Computed values

MACE-MPA-0 (machine-learned potential) predicts that Sr2SnO4 (space group Cmce) (at 10 GPa) has a lowest ω_opt(Γ) (< 0 if imaginary) of 19.35 1/cm.
PET-MAD-S 1.6 (machine-learned potential) gives CaAg2Ge2 (space group I4/mmm) (ε = +2% along [110], all other strain components zero) a lowest ω_opt(Γ) (< 0 if imaginary) of 55.24 1/cm.
DFT (PBEsol) gives Al4PAs2Sb (space group I-42m) (uniaxial strain ∥ [100]: +2%) a lowest ω_opt(Γ) (< 0 if imaginary) of 84.84 1/cm, a direction-averaged lattice contribution to the thermal conductivity at 300 K of 30.06 W/(m K), a phonon thermal conductivity perpendicular to the c-axis at 300 K of 31.15 W/(m K), a lattice thermal conductivity parallel to c (300 K) of 27.86 W/(m K) and an isotopically pure lattice thermal conductivity κ_pure at 300 K, averaged over x, y and z of 30.45 W/(m K).
DFT (PBEsol) gives Sc2HfN2 (space group R-3m) a lowest ω_opt(Γ) (< 0 if imaginary) of 161.6 1/cm, a phonon-limited basal-plane resistivity at 300 K of 22.49 μΩ cm, a phonon-limited resistivity along the c axis at 300 K of 48.58 μΩ cm, an e-ph coupling constant of 0.184 and a mean free path le of conduction electrons at 300 K of 11.20 nm.
PET-OMat-S (machine-learned potential) gives VPd6In (space group P4/mmm) a lowest ω_opt(Γ) (< 0 if imaginary) of 86.56 1/cm.
DFT (PBEsol) predicts that BaSF (space group C2/m) has a lowest ω_opt(Γ) (< 0 if imaginary) of 70.39 1/cm.
SevenNet-0 (machine-learned potential) predicts that MnRuNiAl (space group F-43m) (uniaxial strain ∥ [001]: +1.5%) has a lowest ω_opt(Γ) (< 0 if imaginary) of 126.3 1/cm.
PET-OMat-S (machine-learned potential) predicts that GaAlB2P4 (space group Pm) has a lowest ω_opt(Γ) (< 0 if imaginary) of 83.37 1/cm.
hybrid DFT (HSE06) predicts that Cd4HgS2Se3 (space group R3m) has a lowest ω_opt(Γ) (< 0 if imaginary) of 22.39 1/cm.
DFT (PBEsol) gives Co2MnNiB2 (space group Fmm2) (+0.75% shear strain between [001] and [100]) a lowest ω_opt(Γ) (< 0 if imaginary) of 119.5 1/cm.
PET-OMAD-S (machine-learned potential) gives Ga5PAs2Sb2 (space group R3m) a lowest ω_opt(Γ) (< 0 if imaginary) of 35.90 1/cm.
hybrid DFT (HSE06) predicts that Al2Pd3Zn (space group P4/mmm) has a lowest ω_opt(Γ) (< 0 if imaginary) of 86.85 1/cm.
DFT (PBEsol) gives L12 Ni3Co (space group Pm-3m) a lowest ω_opt(Γ) (< 0 if imaginary) of 212.4 1/cm.
DFT-LDA predicts that PNS (space group I2_12_12_1) has a lowest ω_opt(Γ) (< 0 if imaginary) of 98.11 1/cm, an orientationally averaged electronic relative permittivity εr,∞ of 5.388 and a directionally averaged long-wavelength refractive index of 2.321.
DFT (PBEsol) predicts that Cs2AsCl5 (space group I4mm) (at the lattice parameters of Fr2AsCl5) has a lowest ω_opt(Γ) (< 0 if imaginary) of 34.31 1/cm, an orientationally averaged electronic relative permittivity εr,∞ of 2.877, a directionally averaged long-wavelength refractive index of 1.696 and an optical anisotropy Δn (ne − no) of -0.133.
hybrid DFT (HSE06) gives Ti6PdSn (space group Pm-3) a lowest ω_opt(Γ) (< 0 if imaginary) of 128.1 1/cm.
DFT-LDA predicts that CsScTe2 (space group R-3m) has a lowest ω_opt(Γ) (< 0 if imaginary) of 58.84 1/cm.
hybrid DFT (HSE06) gives TiZrBi (space group I4/mmm) a lowest ω_opt(Γ) (< 0 if imaginary) of 60.98 1/cm.
vdW-DF2 gives PdSnSe4 (space group C2/m) a lowest ω_opt(Γ) (< 0 if imaginary) of 72.14 1/cm.
DFT (PBEsol) gives Pb2AlNbO6 (space group P4/mmm) a lowest ω_opt(Γ) (< 0 if imaginary) of -87.73 1/cm.
r2SCAN+rVV10 gives HfZr2S3Se3 (space group P3m1) (at the lattice parameters of TiZr2S3Se3) a lowest ω_opt(Γ) (< 0 if imaginary) of 23.30 1/cm.
DFT (PBEsol) gives BaMgZrSe4 (space group P4/nbm) (+1.6% biaxial strain parallel to (001)) a lowest ω_opt(Γ) (< 0 if imaginary) of 34.23 1/cm, an orientationally averaged electronic relative permittivity εr,∞ of 5.308, a directionally averaged long-wavelength refractive index of 2.304 and an optical anisotropy Δn (ne − no) of -0.080.
DFT (r2SCAN) predicts that Y2LuAlO6 (space group R-3) (-2% biaxial strain parallel to (10-10)) has a lowest ω_opt(Γ) (< 0 if imaginary) of 135.0 1/cm, an orientationally averaged electronic relative permittivity εr,∞ of 4.037 and a directionally averaged long-wavelength refractive index of 2.009.
DFT (r2SCAN) predicts that Cu5S2SeTe2 (space group R3m) has a lowest ω_opt(Γ) (< 0 if imaginary) of 31.18 1/cm.
SOGGA predicts that CsCl-type PdIn (ε = +2.25% along [111], all other strain components zero) has a lowest ω_opt(Γ) (< 0 if imaginary) of 130.2 1/cm.
DFT (PBEsol) predicts that Mo2Ni4Al3Ga3 (space group I4/mmm) has a lowest ω_opt(Γ) (< 0 if imaginary) of 97.03 1/cm.
DFT (PBEsol) gives Ti2HfNbC4 (space group P4mm) a lowest ω_opt(Γ) (< 0 if imaginary) of 146.7 1/cm, a phonon-limited basal-plane resistivity at 300 K of 21.61 μΩ cm, a phonon-limited resistivity along the c axis at 300 K of 16.57 μΩ cm, an e-ph coupling constant of 0.433 and a mean free path le of conduction electrons at 300 K of 7.592 nm.
DFT (PBEsol) predicts that MoZnB4 (space group Immm) has a lowest ω_opt(Γ) (< 0 if imaginary) of 47.89 1/cm, an e-ph coupling constant of 0.561 and a mean free path le of conduction electrons at 300 K of 4.736 nm.
MACE-MPA-0 (machine-learned potential) predicts that TiIr2 (space group Cmmm) has a lowest ω_opt(Γ) (< 0 if imaginary) of 86.46 1/cm.
DFT (PBEsol) predicts that Ag2ScF5 (space group Immm) (3 GPa) has a lowest ω_opt(Γ) (< 0 if imaginary) of 66.94 1/cm, an orientationally averaged electronic relative permittivity εr,∞ of 3.245 and a directionally averaged long-wavelength refractive index of 1.801.
MACE-MPA-0 (machine-learned potential) gives Ca3AlO (space group Pm-3m) (uniaxial strain ∥ [110]: +1%) a lowest ω_opt(Γ) (< 0 if imaginary) of 124.0 1/cm.
SevenNet-0 (machine-learned potential) predicts that ScNi2Ga2 (space group I4/mmm) has a lowest ω_opt(Γ) (< 0 if imaginary) of 62.58 1/cm.